DFT results

1. zinc-blende carborundum, Ni dopant on a C site (Ni_C), net charge +2, off-centre Ni in the optimised geometry, akin to an interstitial with an adjacent vacancy: PBEsol (partly with r2SCAN force constants) + T-matrix (remark: not checked against measurements; the defect's scattering is probably a little low; a weak resonance can come from the cell's size; from a small supercell, whose images affect the defect strongly) resonant phonon-scattering frequency 3.5 THz